Task: estimate the DFT-HSE06 result for a B interstitial defect (B<sub>i</sub>) in Hf1 O4 Zr1 in Cmmm, no. 65.
Answer: distance from the B atom to its nearest neighbour, O (charge +3) 1.50 Å, distance from the B atom to its nearest neighbour, O (charge -3) 1.56 Å and distance from the B atom to its nearest neighbour, O (charge -5) 1.58 Å

Q: What does DFT-r2SCAN give for interstitial B in B-Ta2O5 in C2/c (remark: this charge state isn't settled)?
A: The distance from the B atom to its nearest neighbour, O (charge -1) is 1.39 Å.

Task: estimate the DFT-r2SCAN result for B substituting for Y (B<sub>Y</sub>) in trigonal YOF (remark: this charge state isn't settled).
Answer: distance from the B atom to its nearest neighbour, O (charge +3) 1.43 Å, displacement of the B atom from the lattice site (charge +3) 1.04 Å, distance from the B atom to its nearest neighbour, O (charge +2) 1.46 Å, displacement of the B atom from the lattice site (charge +2) 0.97 Å, distance from the B atom to its nearest neighbour, O (charge 0) 1.51 Å and displacement of the B atom from the lattice site (charge 0) 0.97 Å

Q: What does DD-RSH-CAM give for interstitial B in α-quartz SiO2 in P3221?
A: The distance from the B atom to its nearest neighbour, O (charge +3) is 1.48 Å, the distance from the B atom to its nearest neighbour, O (charge +1) is 1.29 Å, the distance from the B atom to its nearest neighbour, O (charge -1) is 1.30 Å and the distance from the B atom to its nearest neighbour, O (charge -2) is 1.43 Å.

Task: estimate the DFT-HSE06 result for B substituting for In (B<sub>In</sub>) in Ga1 In1 O4 Zn1 in R3m, no. 160.
Answer: distance from the B atom to its nearest neighbour, O (charge +2) 1.49 Å, displacement of the B atom from the lattice site (charge +2) 0.73 Å, distance from the B atom to its nearest neighbour, O (charge 0) 1.42 Å and displacement of the B atom from the lattice site (charge 0) 1.01 Å

Q: What does DFT-HSE06 give for B substituting for O (B<sub>O</sub>) in cubic Sc<sub>2</sub>O<sub>3</sub> (remark: this charge state isn't settled)?
A: The distance from the B atom to its nearest neighbour, O (charge +5) is 1.47 Å, the displacement of the B atom from the lattice site (charge +5) is 2.52 Å, the distance from the B atom to its nearest neighbour, O (charge +4) is 1.48 Å, the displacement of the B atom from the lattice site (charge +4) is 2.61 Å, the distance from the B atom to its nearest neighbour, O (charge +3) is 1.40 Å and the displacement of the B atom from the lattice site (charge +3) is 2.06 Å.

Task: estimate the DFT-HSE06 result for B substituting for Hf (B<sub>Hf</sub>) in ferroelectric orthorhombic HfO<sub>2</sub>.
Answer: distance from the B atom to its nearest neighbour, O (charge +3) 1.40 Å, displacement of the B atom from the lattice site (charge +3) 1.13 Å, distance from the B atom to its nearest neighbour, O (charge +2) 1.42 Å, displacement of the B atom from the lattice site (charge +2) 1.12 Å, distance from the B atom to its nearest neighbour, O (charge +1) 1.47 Å and displacement of the B atom from the lattice site (charge +1) 0.98 Å

Task: estimate the DFT-r2SCAN result for B substituting for Ge (B<sub>Ge</sub>) in argutite (GeO<sub>2</sub>) (remark: this charge state isn't settled).
Answer: distance from the B atom to its nearest neighbour, O (charge +3) 1.42 Å, displacement of the B atom from the lattice site (charge +3) 0.84 Å, distance from the B atom to its nearest neighbour, O (charge +2) 1.46 Å, displacement of the B atom from the lattice site (charge +2) 0.73 Å, distance from the B atom to its nearest neighbour, O (charge 0) 1.40 Å and displacement of the B atom from the lattice site (charge 0) 0.99 Å

Task: estimate the DFT-r2SCAN result for a B interstitial defect (B<sub>i</sub>) in anatase (TiO<sub>2</sub>).
Answer: distance from the B atom to its nearest neighbour, O (charge +3) 1.37 Å